1. the reaction Rh(acac)(cod)* + H* → Rh(cod)* + Hacac* on Rh(211), Hacac: acetylacetone (enol), acac: acetylacetonate, cod: 1,5-cyclooctadiene: r2SCAN+rVV10//rev-vdW-DF2 (remark: this method puts whole depositions too far uphill; the slab's lower magnetic state isn't used) ΔE_rxn (species adsorbed separately) -0.36 eV